Computed values

* In impurity in the Σ17 (410)/[001] symmetrical tilt grain boundary of fcc Cu, solute concentration at the boundary of 1 atom/0.79 nm²: RPBE (remark: only its sign in r2SCAN was checked against measurements) Rice-Wang strengthening energy per solute atom (positive = strengthening, negative = embrittling), solute in its most stable site on either fracture surface -0.15 eV
* O at the coincidence interface of Cu(111) with Si-terminated 3C-SiC(111), one solute atom per 0.72 nm², matched at 13:9 surface cells, rotated by 13.9°, SiC strained by -1.4% and -1.4%: DFT (PBEsol) (remark: the same calculation in r2SCAN missed its lab check; an idealized interface, with no sites tried inside the SiC; the conductor would break within itself first) solute-induced change in the work of separation per solute atom in the Rice-Wang model, solute on the Cu side after fracture (negative = embrittling) 0.43 eV